| compound | space group | case | functional | remark | result |
|---|---|---|---|---|---|
| orthorhombic MgNi2O3 | Cmmm | - | HSE06 | doubtful: the run may have ended in a false, metastable or unconverged electronic or spin state | net magnetic moment μ 0.0 μB per atom |
| cubic Rh2CuGe | Fm-3m | - | PBEsol+SOC | - | elastic stiffness c44 98.43 GPa; isotropic Poisson ratio (VRH) 0.348; polycrystalline longitudinal sound velocity 5.529 km/s; vt (polycrystal) 2.672 km/s; θD from the mean sound velocity 381.2 K |
| trigonal Nb3TeCl7 | P3m1 | - | rev-vdW-DF2 | - | ΔHf -1.4 eV atom⁻¹ |
| AgHgS | Ima2 | - | MACE-MPA-0+D3(BJ) (machine-learned potential) | without LO-TO splitting | highest phonon wavenumber at q = 0 (without LO–TO splitting) 377 cm-1 |
| trigonal Cd5ZnSTe5 | P3m1 | - | PET-OMat-S+D3(BJ) (machine-learned potential) | - | V/N 32 Å^3/atom |
| cubic BaPtSi | P213 | - | rSCAN | - | DOS within ~0.4 eV of EF 0.274 states/eV per atom |
| Al3Cu2Co2 | C2/m | - | PBEsol | - | ΔHf -0.2 eV atom⁻¹ |
| B8 AlAs | - | -1% [0001] uniaxial strain | PBEsol | - | DOS within ~0.2 eV of EF 0.189 states/eV per atom; mean carrier speed at the Fermi energy 7.061 10⁵ m/s; E_strained − E_unstrained 0.452 meV per atom; σ_uniaxial (tensile > 0) -0.859 GPa |
| tetragonal Ti3Au2In | P4/mmm | - | LDA | doubtful | largest atomic spin magnetic moment 0.000 Bohr magnetons |
| La2NiCuSi4 | Amm2 | -2.4% biaxial strain in the (001) plane | PBEsol | - | V/N 17 Å^3/atom |
| rhombohedral ReSSe | R3m | - | rev-vdW-DF2 | - | ΔHf -0.2 eV atom⁻¹ |
| MnFe2Si | Pm-3m | - | PET-OMat-S (machine-learned potential) | not the ground state | energy relative to the Fm-3m ordering 76.18 meV per atom |